Within PBEsol+DMFT, Mg2Y3CrS8 in R-3m is found to have a largest screened d-shell local moment in the paramagnetic phase of 3.211 μB and a maximum short-time (τ = 0) d-shell moment of 3.400 μB.
Within DFT (PBEsol), the (110) facet of Zr4Ru in I4/m, No. 87 (thickness t = 11.0 Å) is found to have a density of electronic states g(E) within roughly 0.2 eV on either side of the Fermi level of 1.002 states/eV per atom.
Within MACE-MPA-0 (machine-learned potential), Mo4Rh8CoNi3 in Cm, No. 8 is found to have a S-wave velocity of the polycrystalline material of 3.338 km s⁻¹ and an elastic Debye temperature θD of 464.9 K.
Within r2SCAN meta-GGA, a tin-on-gallium substitution in Hf2Zn2Ga in P4/mbm, No. 127 (1 in every 6 substituted) is found to have a substitution energy E_sub of 0.43 eV.
Zn substituting for Fe in Fe2PtNi in I4/mmm (1 in 16) was studied in N12, where its density of electronic states g(E) within roughly 0.4 eV on either side of the Fermi level equals 0.829 states/eV per atom, its spin polarisation near the Fermi level equals -33.93 % and its largest single-site spin moment (m_max) equals 2.638 μB.
A rhenium-on-tantalum substitution in TaVO5 in Pnma, No. 62 (1 in every 4 substituted) was studied in r²SCAN+rVV10, where its substitution energy E_sub equals 5.56 eV.
The (11-20) facet of KTlO2 in R-3m, No. 166 (thickness t = 6.9 Å) was studied in DFT-LDA (remark: doubtful: it includes the strain energy of another functional's geometry), where its surface energy per unit area equals 0.82 J/m^2.
A neutral interstitial carbon atom in CsCl-type YIn (32-atom cell, Y-rich growth conditions) was studied in r²SCAN+SOC, where its formation energy E_f equals 0.28 eV.
A 2D slab of ZrSnS4 in Pmn21, No. 31 (1L nanosheet) was studied in HSE06 hybrid DFT, where its calculated energy band gap equals 1.18 eV.
Within MS2, the (100) facet of Cs2NbSeCl5 in I4mm, No. 107 (thickness t = 14.6 Å) (remark: doubtful: it includes the strain energy of another functional's geometry) is found to have a surface energy per unit area of 0.09 J/m^2.
Within DFT (PBEsol), the (110) facet of Nb3W2Mo in P4mm, No. 99 (thickness t = 4.5 Å) is found to have a vacuum work function of 4.51 eV.
The (11-20) facet of Zr2NbCN2 in P-3m1, No. 164 (thickness t = 9.6 Å) was studied in SOGGA, where its vacuum work function equals 2.98 eV.
The (100) facet of PdAuAg4 in C2/m, No. 12 (thickness t = 17.0 Å) was studied in r2SCAN meta-GGA, where its mean NN distance equals 2.817 Å, its separation of the film's two opposite outermost atomic planes equals 15.60 Å and its minimum nearest-neighbour distance equals 2.781 Å.
WPd2Au2 in Cm, No. 8 was studied in EAM (force field), where its G_Hill equals 33.94 GPa, its E_Hill equals 95.10 GPa, its largest normal-mode wavenumber at the simulation cell's Brillouin-zone center equals 158.7 cm^-1, its ΔH_mix relative to WPd4 (I4/m) and WAu4 (I4/m) equals -23.84 meV/atom, its Poisson's ratio (Voigt–Reuss–Hill average) equals 0.401 and its aggregate compressional wave velocity VP equals 3.589 km s⁻¹.
Within GW (G₀W₀@r²SCAN), CaAlSiN3 in P21, No. 4 is found to have a calculated largest Eg near the Fermi energy of 5.253 eV and a calculated E_LUMO − E_HOMO of 5.253 eV. Experimentally, CaAlSiN3 (Cmc21) has an optical gap of 5.3 eV (powder, absorption edge, approximate, diffuse reflection).
Within HSE06 hybrid DFT, La3Fe2B2N3 in I4/mmm is found to have a calculated energy band gap of 0.00 eV.
P substituting for Te (next to 2 Cu and 2 Zr) in Cu2ZrTe3 in C2/m (1 in 12) was studied in DFT (PBEsol) (remark: doubtful: it relaxed to a cell whose proportions differ from the given one's by over 8%), where its substitution energy E_sub equals 0.53 eV.
The (10-11) facet of RuIr2Co2 in R-3m, No. 166 (thickness t = 9.1 Å) was studied in r2SCAN meta-GGA, where its mean NN distance equals 2.515 Å, its separation of the film's two opposite outermost atomic planes equals 8.141 Å and its minimum nearest-neighbour distance equals 2.442 Å.
A neutral N interstitial in YbIr2 in Fd-3m (24-atom cell) was studied in DFT (PBEsol), where its density of electronic states g(E) within roughly 0.4 eV on either side of the Fermi level equals 0.751 states/eV per atom.
Within HSE06 hybrid DFT, ordered W0.8Mo0.2C in P-6m2, No. 187 is found to have a ΔHf of -0.21 eV/atom.
Zr2Ru3NiSi3 in Amm2 was studied in DFT (PBEsol), where its atomic volume equals 14.6 Å³ per atom.
Nb6PtAg in Pm-3, No. 200 was studied in AM05, where its density of electronic states g(E) within roughly 0.4 eV on either side of the Fermi level equals 1.073 states/eV per atom.
A phosphorus-on-nitrogen substitution (site 2 of 4) in ZrTi2N3 in P-3m1, No. 164 (1 in every 24 substituted) was studied in AM05, where its density of electronic states g(E) within roughly 0.4 eV on either side of the Fermi level equals 0.385 states/eV per atom.
The (100) facet of YbRu2Si2 in I4/mmm, No. 139 (thickness t = 8.3 Å) was studied in HSEsol, where its calculated energy band gap equals 0.00 eV.